Simulation summary

[HSE06 hybrid DFT] CuHfN2 (I41/amd, tetragonal): calculated VBM–CBM gap = 0.00 eV
[r²SCAN+rVV10] ordered GeSe0.75Te0.25 (Pm, monoclinic), +0.8% axial strain in the [010] direction: reciprocal of the direction-averaged inverse hole effective mass = 0.355 m0, ΔE vs. the undeformed cell = 0.303 meV per atom, tension-positive uniaxial stress = 0.404 GPa
[DFT (PBEsol)] LiNiGa6 (P4/mmm, tetragonal): lowest zone-centre optic mode frequency (negative when imaginary) = 57.01 cm-1
[r2SCAN meta-GGA] In2AlN2As (P3m1): cell volume per atom = 17.2 Å^3/atom
[PET-OMat-S (machine-learned potential)] SrCaIrPtSn4 (Amm2, orthorhombic), biaxially strained by +1% in the (001) plane, cell otherwise fixed: ΔE vs. the undeformed cell = 2.367 meV per atom, average in-plane normal stress (+ tensile, − compressive) = 1.518 GPa
[PET-OMat-S (machine-learned potential)] Co3Zn2Al (I4/mmm): K_0 = 162 GPa
[r2SCAN meta-GGA] ordered Sn1.5Ge2.5Pb3 (Cm, monoclinic): avg. NN distance at the Pb site (4 neighbors) = 2.865 Å
[AM05+SOC] Cs4Sn2Cl4IBr3 (Amm2, orthorhombic): reciprocal of the direction-averaged inverse hole effective mass = 0.237 m0